Computed values

formula, symmetry, theory, formation enthalpy [eV/atom]
Cd₄HgSSe₄, R3m, PET-OMat-S (machine-learned potential), -0.54